First-principles data

With DFT (PBEsol), we obtain for a vacancy on the O sublattice of corundum-type Ga$_{2}$O$_{3}$ (charge state +2) (remark: a lower structure may have been missed; this charge state may not be the stable one) a distance of the 2 nearest-neighbour Ga atoms from the vacant lattice site of 2.22 Å and a distance of the 3rd through 4th nearest gallium atoms from the vacant lattice site of 2.25 Å. With DFT (r2SCAN), we obtain for interstitial Ir in wurtzite GaN (space group P63mc) (in its lowest form at each charge) (remark: not checked against measurements) a lowest principal value of the force dipole tensor at defect charge q = +1, Fermi level at the top of the valence band (positive when it dilates the crystal) of 25.1 eV, an intermediate principal double-force moment of the defect (elastic dipole, positive = expansive), charge +1, Fermi level at the top of the valence band of 26.2 eV and a largest principal value of the elastic dipole tensor in charge state +1 with the Fermi level at the VBM (positive for lattice expansion) of 32.3 eV. Calculations on gaseous CoHCl (name: chlorohydridocobalt) with ωB97X-D3(BJ) yield a Hirshfeld charge of the cobalt atom of 0.47 e, a Hirshfeld charge of the hydrogen atom of -0.16 e, a Hirshfeld charge of the chlorine atom of -0.31 e, a Hirshfeld ρ$_{s}$(Co) of 2.90, a Hirshfeld ρ$_{s}$(H) of 0.02 and a Hirshfeld ρ$_{s}$(Cl) of 0.08. Calculations on an isolated pair of neutral Mn and Ir atoms (lowest electronic state found, head-on collision, by centre-of-mass energy) with scalar-relativistic PBE0 (remark: not checked against measurements) yield a distance of closest approach at 300 eV of 0.852 Å, a distance of closest approach at 1000 eV of 0.643 Å and a distance of closest approach at 3000 eV of 0.465 Å. With RPBE//rev-vdW-DF2, we obtain for CCHCCHC* on Ru(10-11) (remark: the same calculation in rev-vdW-DF2 missed its lab check) an E$_{f}$ (vs. CH$_{4}$(g), H$_{2}$(g)) of 6.34 eV. Calculations on the gas-phase protolysis Pt(CH3)3Cp + HCOOH → Pt(HCOO)(CH3)2Cp + CH4 with ωB97X-D3(BJ) yield a ΔS$_{rxn}$ at 298 K and 1 bar of -51.8 J/(mol K) and a change in zero-point energy on reaction of -3.2 kJ/mol. Calculations on antipolar orthorhombic (Pbca) ZrO2 with Ti on 6.25% of the cation sites (clamped to the polar phase's (111) plane at +3% biaxial strain, in its own lowest orientation, one quasi-random Zr30Ti2O64 cell) with DFT (PBEsol) (remark: not checked against measurements) yield a shortest pseudocubic lattice parameter of 5.076 Å, a median of the three pseudocubic lattice parameters of 5.113 Å and a longest cell edge in the pseudocubic setting of 5.301 Å. Calculations on an unsupported Ø 0.65 nm nanowire with [2-1-10] axial orientation, made of Si$_{2}$V (space group P6$_{2}$22) (12-atom V$_{4}$Si$_{8}$ repeat unit, axial transport at 300 K) with DFT (r2SCAN) (remark: not checked against measurements; partly reconstructed from the ideal cut; magnetic here, unlike the bulk, perhaps spuriously; functionals differ widely on its moments) yield a G$_{ball}$ of 1.11 G₀, a ballistic conductance normalised to cross-sectional area of 0.261 ×10¹⁵ S/m², a ratio of ballistic conductance per cross-sectional area to that of the bulk of 0.639, a conductivity ratio σ/σ$_{bulk}$ assuming equal, constant relaxation times of 1.38 and a majority-spin ballistic conductance fraction G$_{maj}$/(G$_{maj}$ + G$_{min}$) of 55 %.